[DFT-r2SCAN] Cs4K2Ti2O7 (cesium potassium titanium oxide) [P21/c]: volume = 22.4 Å^3/atom
[DFT-r2SCAN] InGaP2 [Pna21]: volume = 22.8 Å^3/atom